[HSE06 on r²SCAN geometries] non-crystalline InGaZnO4 formed by cooling at 270 kelvin per picosecond, Ga atom (bonded to 4 O; 2.81 Å from the defect) at interstitial H (charge +1; as a hydroxyl; nearest metals Zn at 2.3 Å, Zn at 2.4 Å, Ga at 2.5 Å, Ga at 2.8 Å and In at 3.2 Å) (remark: such values missed their lab check; a learned potential made the glass; the sign means little, as η is near 1): C_Q (e²qQ/h) of ⁷¹Ga = -12.3 MHz
[LAK on r²SCAN geometries] a-InGaZnO (In:Ga:Zn = 2:2:1), Ga atom (bonded to 6 O; to 5 O without the defect; 3.99 Å from the defect) at interstitial H (charge -1; as H on metal; nearest metals In at 1.8 Å, Ga at 1.9 Å, Zn at 3.3 Å, In at 3.4 Å and In at 3.4 Å) (remark: such values missed their lab check; a learned potential made the glass; usually not the lowest form at this charge; includes a lasting rearrangement of the glass): C_Q (e²qQ/h) of ⁷¹Ga = 9.9 MHz
[HSE06 on r²SCAN geometries] a-InGaZnO (In:Ga:Zn = 2:1:1), Ga atom (bonded to 4 O; 3.50 Å from the defect) at an O vacancy holding one H (charge -1; as H on metal; the missing O was bonded to 1 In, 1 Ga and 2 Zn; nearest metals In at 1.8 Å, Zn at 2.0 Å, Zn at 2.3 Å, Ga at 2.7 Å and Ga at 3.5 Å) (remark: such values missed their lab check; a learned potential made the glass; it may ionize in a larger cell; metals trap two of the electrons, and in HSE06 such forms are almost never as stable as charge +1): C_Q (e²qQ/h) of ⁷¹Ga = 24.4 MHz
[LAK on r²SCAN geometries] a-InGaZnO (In:Ga:Zn = 1:4:1), Ga atom (bonded to 4 O at 1.80 to 1.86 Å), defect-free quenched configuration #1 (remark: such values missed their lab check; a learned potential made the glass): C_Q (e²qQ/h) of ⁷¹Ga = 11.5 MHz
[r²SCAN] a-InGaZnO (In:Ga:Zn = 1:1:2), Ga atom (bonded to 4 O at 1.80 to 1.92 Å) (the lower in coupling of 2 such), defect-free quenched configuration #2 (remark: such values missed their lab check; a learned potential made the glass): C_Q (e²qQ/h) of ⁷¹Ga = 22.9 MHz, asymmetry parameter η of the electric field gradient tensor = 0.17
[LAK on r²SCAN geometries] a-InGaO (In:Ga = 1:1), Ga atom (bonded to 5 O; 3.86 Å from the defect) at an O vacancy (charge 0; the missing O was bonded to 3 In; nearest metals In at 1.7 Å, In at 1.9 Å, In at 2.6 Å, Ga at 3.4 Å and Ga at 3.5 Å) (remark: such values missed their lab check; a learned potential made the glass): C_Q (e²qQ/h) of ⁷¹Ga = 18.8 MHz
[HSE06 on r²SCAN geometries] a-InGaZnO (In:Ga:Zn = 1:3:2), Ga atom (bonded to 5 O; 3.40 Å from the defect) at an O vacancy (charge +2; the missing O was bonded to 2 In and 1 Zn; nearest metals In at 2.2 Å, In at 2.5 Å, Zn at 2.7 Å, Ga at 3.4 Å and Ga at 3.5 Å) (remark: such values missed their lab check; a learned potential made the glass; includes a lasting rearrangement of the glass): C_Q (e²qQ/h) of ⁷¹Ga = -20.7 MHz
[LAK on r²SCAN geometries] amorphous Ga2O3, Ga atom (with a share of the trapped electrons; neighbours O at 1.84, 1.90 and 1.96 Å; nearest metal Ga at 2.46 Å; 4.71 Å from the defect) at an O vacancy holding one H (charge -1; as H on metal; the missing O was bonded to 3 Ga; nearest metals Ga at 1.7 Å, Ga at 1.8 Å, Ga at 2.5 Å, Ga at 3.0 Å and Ga at 3.7 Å) (remark: such values missed their lab check; a learned potential made the glass; metals trap two of the electrons, and in HSE06 such forms are almost never as stable as charge +1): C_Q (e²qQ/h) of ⁷¹Ga = 29.0 MHz, asymmetry parameter η of the electric field gradient tensor = 0.68
[r²SCAN] a-InGaZnO (In:Ga:Zn = 3:1:1), Ga atom (bonded to 5 O at 1.86 to 2.05 Å), defect-free quenched configuration #2 (remark: such values missed their lab check; a learned potential made the glass; the sign means little, as η is near 1): C_Q (e²qQ/h) of ⁷¹Ga = 7.4 MHz, asymmetry parameter η of the electric field gradient tensor = 0.95
[LAK on r²SCAN geometries] a-GaZnO (Ga:Zn = 5:1), Ga atom (bonded to 5 O; 2.75 Å from the defect) at interstitial H (charge -1; as a hydroxyl; nearest metals Ga at 2.5 Å, Ga at 2.6 Å, Ga at 2.6 Å, Ga at 2.7 Å and Ga at 2.8 Å) (remark: such values missed their lab check; a learned potential made the glass; metals trap two of the electrons, and in HSE06 such forms are almost never as stable as charge +1): C_Q (e²qQ/h) of ⁷¹Ga = -9.8 MHz
[r²SCAN] a-InGaO (In:Ga = 1:2), Ga atom (bonded to 4 O; 2.41 Å from the defect) at an O vacancy holding two H (charge +2; as one H on metal and a hydroxyl; the missing O was bonded to 4 Ga; nearest metals Ga at 1.8 Å, Ga at 2.0 Å, Ga at 2.2 Å, Ga at 2.2 Å and Ga at 3.3 Å) (remark: such values missed their lab check; a learned potential made the glass): C_Q (e²qQ/h) of ⁷¹Ga = 29.4 MHz, asymmetry parameter η of the electric field gradient tensor = 0.72
[LAK on r²SCAN geometries] a-InGaO (In:Ga = 3:1), Ga atom (bonded to 4 O; 3.82 Å from the defect) at an O vacancy holding one H (charge -1; as H on metal; the missing O was bonded to 4 In; nearest metals Ga at 1.6 Å, In at 2.2 Å, In at 2.3 Å, In at 2.6 Å and In at 3.7 Å) (remark: such values missed their lab check; a learned potential made the glass; it may ionize in a larger cell; metals trap two of the electrons, and in HSE06 such forms are almost never as stable as charge +1): C_Q (e²qQ/h) of ⁷¹Ga = 25.3 MHz